First-principles data

| Formula | Space group | System | Functional | Result |
|---|---|---|---|---|
| HfCr<sub>4</sub>Al | F-43m, cubic | - | r2SCAN | calculated band gap E<sub>g</sub> 0.0 eV |
| Rb<sub>2</sub>S<sub>5</sub> (rubidium pentasulfide) | P2<sub>1</sub>2<sub>1</sub>2<sub>1</sub>, orthorhombic | - | r2SCAN+rVV10 | number of 4p electrons per rubidium atom in filled states 6.0; mean energy of the filled rubidium 4p states measured from the valence band edge -10.58 eV; number of 3p electrons per sulfur atom in filled states 4.4; mean energy of the filled sulfur 3p states measured from the valence band edge -3.10 eV |
| Mn<sub>2</sub>Co<sub>4</sub>Zn<sub>3</sub> | P-3m1, trigonal | - | r2SCAN | average interband ε₂ between 800 and 2500 nm 23 |
| SnNbF<sub>7</sub> | P2<sub>1</sub>/m, monoclinic | - | r2SCAN+rVV10 shifted to the HSE06 gap | photon energy hν at the 1 per micron onset of direct absorption 4.48 eV; calculated absorption threshold measured from the band-gap energy 0.06 eV; photon energy hν at the 10 per micron onset of direct absorption 4.54 eV; coefficient of direct absorption for 589 nm light 0.00 per μm; limiting efficiency of a 0.5-micrometre-thick solar cell based on the direct absorption spectrum 0.0 % |
| C<sub>20</sub>H<sub>15</sub>NS | P2<sub>1</sub>, monoclinic | - | r2SCAN+rVV10 | absolute value of eQV_zz/h at the sulfur nucleus 27.4 MHz; highest zero-field quadrupole resonance frequency of the S nuclei 14.3 MHz |
| MgAg<sub>6</sub>Ga<sub>2</sub> | C2/m, monoclinic | - | r2SCAN | CIE 1976 lightness 88; CIELAB a* 0.00; b* coordinate in CIELAB colour space 3; CIELAB chroma C* 3 |
| Y<sub>2</sub>Pd<sub>9</sub>Sb<sub>3</sub> | C2/c, monoclinic | - | r2SCAN | number of 4d electrons per yttrium atom in filled states 1.9; mean energy of the filled yttrium 4d states measured from the Fermi level -2.87 eV; number of 4d electrons per palladium atom in filled states 9.4; mean energy of the filled palladium 4d states measured from the Fermi level -3.17 eV; number of 5s electrons per antimony atom in filled states 1.5; mean energy of the filled antimony 5s states measured from the Fermi level -10.61 eV |
| K<sub>2</sub>Cr<sub>2</sub>HAsO<sub>10</sub> | P3<sub>2</sub>, trigonal | - | r2SCAN | absolute value of eQV_zz/h at the arsenic nucleus 81.4 MHz; highest zero-field quadrupole resonance frequency of the As nuclei 40.8 MHz |
| Sc<sub>6</sub>MoAs<sub>2</sub> | P-62m, hexagonal | - | r2SCAN | number of 3d electrons per scandium atom in filled states 1.8; mean energy of the filled scandium 3d states measured from the Fermi level -1.68 eV; number of 4d electrons per molybdenum atom in filled states 5.7; mean energy of the filled molybdenum 4d states measured from the Fermi level -1.62 eV; number of 4s electrons per arsenic atom in filled states 1.6; mean energy of the filled arsenic 4s states measured from the Fermi level -11.48 eV |
| La<sub>2</sub>CoSnO<sub>6</sub> | P2<sub>1</sub>/c, monoclinic | - | r2SCAN+U | mean Co spin magnetic moment including the spin polarization it induces 3 Bohr magnetons |
| LaPtGaSi | Cmcm, orthorhombic | - | r2SCAN | product of resistivity and electron mean free path along the least favourable axis 47.0 ×10⁻¹⁶ Ω m² |
| Ti<sub>2</sub>WSn | P4/mmm, tetragonal | - | r2SCAN | electronic DOS at the Fermi energy 0.37 per eV per atom |
| NbRu | P4/mmm | - | r2SCAN | electronic DOS at the Fermi energy 1.14 per eV per atom |
| Sc<sub>3</sub>MgN | P2<sub>1</sub>/m, monoclinic | - | r2SCAN | number of electrons outside the atoms per formula unit 0.16 |
| BaTe (barium telluride) | Pm-3m, cubic | - | r2SCAN+rVV10 | ⟨V<sub>Bader</sub>⟩(Ba) 28.6 Å3; ⟨V<sub>Bader</sub>⟩(Te) 46.1 Å3 |
| Fr<sub>2</sub>RbF<sub>3</sub> | Immm, orthorhombic | - | r2SCAN | mean Bader charge on francium atoms 0.90 e; mean Bader charge on rubidium atoms 0.89 e; mean Bader charge on fluorine atoms -0.90 e |
| KBa<sub>4</sub>As<sub>3</sub>O | I4/mcm, tetragonal | - | r2SCAN+rVV10 | number of 4p electrons per arsenic atom in filled states 4.5; mean energy of the filled arsenic 4p states measured from the valence band edge -1.19 eV; number of 2p electrons per oxygen atom in filled states 5.3; mean energy of the filled oxygen 2p states measured from the valence band edge -2.66 eV |
| Hf4AgZn | P4/mmm | - | r2SCAN | bulk modulus K 119 GPa |
| Rh<sub>3</sub>SnB | P4/mbm, tetragonal | - | r2SCAN | heat of formation -0.5 eV per atom |
| tetragonal Ba<sub>2</sub>YCu<sub>3</sub>O<sub>6</sub> | - | - | r2SCAN | number of 2p electrons per oxygen atom in filled states 5.2; mean energy of the filled oxygen 2p states measured from the valence band edge -3.27 eV |
| Ag<sub>6</sub>NpCl<sub>12</sub> | R-3, rhombohedral | - | r2SCAN+U | μ_0M_s 0.073 T; spin polarisation at the Fermi level 6 % |
| HgH4TeO6 | Pna21 | - | r2SCAN+rVV10 | electron effective mass along b 0.38 m_0; electron effective mass along a 0.56 m_0; electron effective mass along the c axis 0.58 m_0 |
| Ho<sub>5</sub>Ir<sub>2</sub>O<sub>12</sub> | C2/m, monoclinic | - | r2SCAN | nearest-neighbour bond length d(Ir–O) 1.95 angstrom; nearest-neighbour bond length d(Ho–O) 2.27 angstrom |
| Sr<sub>2</sub>RhIrO<sub>8</sub> | P-1, triclinic | 193Ir Mössbauer parameters | r2SCAN | Ir IS vs. Ir metal 1.72 mm/s |
| Mg<sub>5</sub>CuAg<sub>2</sub> | Pbam, orthorhombic | - | r2SCAN | real part of the dielectric constant at a wavelength of 633 nm -26; imaginary part of the dielectric function at 633 nm 15 |
| PbN2I2 | No. 12 | - | r2SCAN shifted to the HSE06 gap with spin–orbit coupling | refractive index extrapolated to infinite wavelength 2.24; electronic dielectric constant 5.01; 589 nm refractive index 2.49; birefringence in the long-wavelength limit 0.142; birefringence (λ = 589 nm) 0.250; photon energy hν at the 1 per micron onset of direct absorption 2.64 eV |
| Zr3Fe4Ge2 | P-62m | - | r2SCAN | magnetic moment 0.0 μB per atom |
| ZrTiAuIn | P4mm, tetragonal | - | r2SCAN | mean Bader charge on zirconium atoms 1.10 e; mean Bader charge on titanium atoms 1.20 e; mean Bader charge on gold atoms -1.42 e; mean Bader charge on indium atoms -0.88 e |
| Sc<sub>11</sub>Rh<sub>4</sub> | Fm-3m, cubic | - | r2SCAN | bulk modulus B 93.0 GPa |
| MgRu<sub>2</sub>Al<sub>2</sub> | P4/mbm, tetragonal | - | r2SCAN | product of resistivity and electron mean free path along the least favourable axis 34.5 ×10⁻¹⁶ Ω m² |
| In4SnBr6 | P4/mnc | - | r2SCAN+rVV10 | V/N 31 Å3/atom |
| thiospinel CoRh2S4 | Fd-3m | - | r2SCAN | nearest-neighbour bond length d(Co–S) 2.28 angstrom; nearest-neighbour bond length d(Rh–S) 2.37 angstrom |